Calculated properties

We ran SevenNet-l3i5 (machine-learned potential) on CdZn3O4 [Cm] (+0.75% biaxial strain in the (001) plane) and found that its energy relative to the unstrained cell is 0.675 meV/atom and its mean in-plane stress, positive in tension is 1.074 GPa.
We ran DFT (r2SCAN) on Na$_2$ZnSiO$_4$ [Pc, no. 7] (+1.2% equibiaxial strain in (001)) and found that its energy relative to the unstrained cell is 0.785 meV/atom and its mean in-plane stress, positive in tension is 0.868 GPa.
When a sheet of GeTe (-0.5% biaxial strain in its plane) is calculated with SevenNet-0 (machine-learned potential), the energy relative to the unstrained cell is 0.295 meV/atom and the mean in-plane stress, positive in tension is -0.202 N/m.
When Ba$_2$ZrPbO$_6$ [I4/m, no. 87] (+1.6% equibiaxial strain in (001)) is calculated with DFT (r2SCAN), the energy relative to the unstrained cell is 6.001 meV/atom and the mean in-plane stress, positive in tension is 4.153 GPa.
When ordered MoS$_{0.75}$Se$_{1.25}$ [P3m1, no. 156] (+1.6% (0001) biaxial strain, out-of-plane dimension fixed) is calculated with GFN1-xTB (tight binding) (remark: doubtful: it relaxed to a cell whose proportions differ from the given one's by over 8%), the energy relative to the unstrained cell is 5.043 meV/atom and the mean in-plane stress, positive in tension is 2.533 GPa.
We ran Stillinger-Weber (force field) on zinc-blende CdTe [F-43m] (-0.75% biaxial strain in the (001) plane) and found that its energy relative to the unstrained cell is 0.571 meV/atom and its mean in-plane stress, positive in tension is -0.357 GPa.
We ran PET-OMAD-S (machine-learned potential) on LaLuAl2O6 [I-42m] (+3.6% uniaxial strain along [001]) and found that its energy relative to the unstrained cell is 9.880 meV/atom and its uniaxial stress, positive in tension is 8.222 GPa.
When ordered In$_{0.5}$Al$_{0.5}$As$_{0.5}$Sb$_{0.5}$ [P3m1, no. 156] (-2% strain applied along the [11$\bar{2}$0] axis) is calculated with MACE-MPA-0 (machine-learned potential), the energy relative to the unstrained cell is 1.890 meV/atom and the uniaxial stress, positive in tension is -1.029 GPa.
We ran MACE-MPA-0+D3(BJ) (machine-learned potential) on LaYAl$_2$O$_6$ [P4/mmm, no. 123] (strained +2.25% in shear between [110] and [001]) and found that its energy relative to the unstrained cell is -8.643 meV/atom and its shear stress is 3.041 GPa.
We ran WC on plattnerite (PbO$_2$) (+1.6% strain applied along the [110] axis) and found that its energy relative to the unstrained cell is 2.007 meV/atom and its uniaxial stress, positive in tension is 2.702 GPa.
We ran PET-MAD-S 1.6+D3(BJ) (machine-learned potential) on cubic GaSb (+1% equibiaxial strain in (001)) and found that its energy relative to the unstrained cell is 1.390 meV/atom and its mean in-plane stress, positive in tension is 0.761 GPa.
We ran MACE-MPA-0 (machine-learned potential) on LaRu$_2$Ge$_2$ [I4/mmm, no. 139] (-2% equibiaxial strain in (110)) and found that its energy relative to the unstrained cell is 12.27 meV/atom and its mean in-plane stress, positive in tension is -5.292 GPa.
When NbWO$_4$ [Cmmm, no. 65] (-2.4% strain along [100], no Poisson relaxation) is calculated with DFT (r2SCAN), the energy relative to the unstrained cell is 14.69 meV/atom and the uniaxial stress, positive in tension is -17.72 GPa.
When alpha-quartz SiO$_2$ [P3$_2$21, no. 154] (-4.5% (0001) biaxial strain, out-of-plane dimension fixed) is calculated with DFT-PBE, the energy relative to the unstrained cell is 16.37 meV/atom and the mean in-plane stress, positive in tension is -5.123 GPa.
We ran PET-MAD-S 1.6+D3(BJ) (machine-learned potential) on monoclinic ZrO2 [P21/c] (-4.5% biaxial strain in the (001) plane, other dimensions held) and found that its energy relative to the unstrained cell is 79.10 meV/atom and its mean in-plane stress, positive in tension is -25.96 GPa.
We ran PET-OMat-S (machine-learned potential) on ordered W$_{0.5}$Mo$_{0.5}$O$_3$ [Pmma, no. 51] (strained +3.6% in shear between [100] and [001]) and found that its energy relative to the unstrained cell is 3.257 meV/atom and its shear stress is 2.029 GPa.
We ran PET-OMat-S (machine-learned potential) on YCrO$_3$ [R$\bar{3}$c, no. 167] (-0.5% equibiaxial strain in (0001)) and found that its energy relative to the unstrained cell is 0.378 meV/atom and its mean in-plane stress, positive in tension is -1.417 GPa.
We ran PET-OMat-S (machine-learned potential) on AlN [F$\bar{4}$3m, no. 216] (-0.75% strain applied along the [111] axis) and found that its energy relative to the unstrained cell is 0.783 meV/atom and its uniaxial stress, positive in tension is -3.095 GPa.
We ran PET-OMat-S (machine-learned potential) on Mn2CuAuIn8 [P422] (+2% uniaxial strain along [110], other dimensions held) and found that its energy relative to the unstrained cell is 2.317 meV/atom and its uniaxial stress, positive in tension is 1.590 GPa.
When AlBAs$_2$ [R3m, no. 160] (+3.6% strain applied along the [1$\bar{1}$00] axis) is calculated with DFT-PBE, the energy relative to the unstrained cell is 9.888 meV/atom and the uniaxial stress, positive in tension is 4.593 GPa.
When PbSnSeTe [P4/mmm, no. 123] (+1.2% equibiaxial strain in (001)) is calculated with PET-OMat-S (machine-learned potential), the energy relative to the unstrained cell is 3.048 meV/atom and the mean in-plane stress, positive in tension is 1.240 GPa.
When ZrCuSi$_2$ [P4/nmm, no. 129] (-2% equibiaxial strain in (001)) is calculated with PET-MAD-S 1.6 (machine-learned potential), the energy relative to the unstrained cell is 9.220 meV/atom and the mean in-plane stress, positive in tension is -4.981 GPa.
We ran MACE-MPA-0+D3(BJ) (machine-learned potential) on Sn$_3$ZnO$_4$ [Pmm2, no. 25] (-2.25% equibiaxial strain in (001)) and found that its energy relative to the unstrained cell is 8.139 meV/atom and its mean in-plane stress, positive in tension is -3.249 GPa.
We ran DFT-PBEsol on fluorite CdF$_2$ (-2.4% equibiaxial strain in (001)) and found that its energy relative to the unstrained cell is 9.523 meV/atom and its mean in-plane stress, positive in tension is -4.965 GPa.
When CuSnZn$_2$O$_4$ [C2/m, no. 12] (+0.75% equibiaxial strain in (001)) is calculated with PET-OMat-S (machine-learned potential), the energy relative to the unstrained cell is 0.625 meV/atom and the mean in-plane stress, positive in tension is 0.981 GPa.
We ran PET-MAD-S 1.6 (machine-learned potential) on TaNbMoP$_3$ [P3m1, no. 156] (-1% equibiaxial strain in (0001)) and found that its energy relative to the unstrained cell is 2.777 meV/atom and its mean in-plane stress, positive in tension is -2.942 GPa.
We ran MACE-MPA-0 (machine-learned potential) on ordered Si$_{0.5}$Ge$_{0.5}$ [P$\bar{6}$m2, no. 187] (-1% equibiaxial strain in (10$\bar{1}$0)) and found that its energy relative to the unstrained cell is 2.325 meV/atom and its mean in-plane stress, positive in tension is -1.733 GPa.
When ordered Ga$_{0.8}$Al$_{0.2}$As [Imm2, no. 44] (+1.5% strain applied along the [010] axis) is calculated with SevenNet-0 (machine-learned potential), the energy relative to the unstrained cell is 1.262 meV/atom and the uniaxial stress, positive in tension is 1.122 GPa.
We ran DFT-PBEsol on ordered AlP$_{0.25}$As$_{0.5}$Sb$_{0.25}$ [Pmm2, no. 25] (+3% (001) biaxial strain, out-of-plane dimension fixed) and found that its energy relative to the unstrained cell is 19.37 meV/atom and its mean in-plane stress, positive in tension is 4.147 GPa.
When ordered Cs$_{0.5}$Rb$_{0.5}$Fe$_2$As$_2$ [Cmmm, no. 65] (-3.6% equibiaxial strain in (100)) is calculated with DFT-PBEsol (remark: doubtful: it includes the strain energy of another functional's geometry), the energy relative to the unstrained cell is 0.124 meV/atom.
We ran PET-OMat-S (machine-learned potential) on K5CuSb2 [R-3m] (+1.2% biaxial strain in the (0001) plane) and found that its energy relative to the unstrained cell is 1.344 meV/atom and its mean in-plane stress, positive in tension is 0.477 GPa.
When a sheet of InTeI (+0.75% uniaxial strain along a shortest lattice vector) is calculated with RPBE, the energy relative to the unstrained cell is 0.199 meV/atom and the uniaxial stress, positive in tension is 0.142 N/m.